Calculated properties

[DD-PBE0 on HSE06 geometries] hafnium oxide (Pca2_1), C_O defect, charge +1, spin 1/2, on the O site with 4 Hf at a mean 2.18 Å, about C1 symmetry, nucleus: C with 1 O at 1.44 Å and 4 Hf at 2.22 to 2.51 Å, part of the defect and with the most spin (remark: the electron may be partly the host's own): isotropic ¹³C hyperfine coupling a = 52.5 MHz, axial ¹³C hyperfine coupling b (A∥ = a + 2b) = 62.8 MHz, net spin on the atom (in its Voronoi cell) = 0.641 electrons
[PBEsol on HSE06 geometries] 4H-silicon carbide, B_Si defect, 4H polytype, charge 0, spin 1/2, on the hexagonal site of Si, about Cs symmetry, nucleus: C with 4 Si at 1.88 to 1.89 Å, 2.96 Å from the atom with the most spin: isotropic ¹³C hyperfine coupling a = 7.61 MHz, axial ¹³C hyperfine coupling b (A∥ = a + 2b) = 4.56 MHz, net spin on the atom (in its Voronoi cell) = 0.042 electrons
[DD-PBE0 on HSE06 geometries] zinc blende Si0.5Ge0.5, C_Si-V_Si pair, an ordered alloy, charge -1, spin 1/2, about Cs symmetry, nucleus: C with 4 Ge at 2.07 to 2.09 Å, part of the defect, 4.51 Å from the atom with the most spin (remark: the ground state is unsure; may be spin-contaminated; rough, as it's sensitive to the k-mesh): isotropic ¹³C hyperfine coupling a = -9.09 MHz, axial ¹³C hyperfine coupling b (A∥ = a + 2b) = -0.78 MHz
[r2SCAN on HSE06 geometries] ordered Hf0.5Zr0.5O2 (Pc), C_O-V_O pair, polar orthorhombic phase, Hf and Zr in alternate (001) planes, charge -1, spin 1/2, on the O site with 1 Hf and 2 Zr at a mean 2.11 Å and the O site with 2 Hf and 2 Zr at a mean 2.19 Å, about C1 symmetry, nucleus: C with 2 Zr at 2.08 to 2.18 Å and 2 Hf at 2.12 to 2.15 Å, part of the defect, 4.43 Å from the atom with the most spin (remark: this charge is never the stable one; in a test radical the isotropic part was over 25% off the all-electron value): isotropic ¹³C hyperfine coupling a = 11.7 MHz, axial ¹³C hyperfine coupling b (A∥ = a + 2b) = 5.01 MHz